Calculated properties

A slab model of the (100) surface of titanium monosilicide (TiSi) (≈10-Å-thick layer) was studied in WC, where its WF equals 2.71 eV.

A (10-11) film of Te (about 10 Å thick) was studied in LDA, where its WF equals 4.64 eV.

Within MS2, the (11-20) face of GaBNSb [P3m1, No. 156] (d_slab = 8.6 Å) is found to have a WF of 4.38 eV.

The (110) face of B2 RuTi [Pm-3m, No. 221] (d_slab = 10.8 Å) was studied in PBE, where its WF equals 4.49 eV.

The (110) face of Ta2W [P4/mmm, No. 123] (d_slab = 4.6 Å) was studied in PBE, where its WF equals 4.53 eV.

Within PBE, Br_{Se} in a sheet of vanadium(IV) selenide (VSe2) (7.14% Br doping) (remark: doubtful) is found to have a WF of 5.02 eV.

The (110) face of TiMnZnPb [Pmm2, No. 25] (d_slab = 7.1 Å) was studied in PBEsol (remark: doubtful), where its WF equals 4.19 eV.

The (100) surface of LiIr3 [Imm2] (8.0 Å film) was studied in PBEsol, where its WF equals 4.54 eV.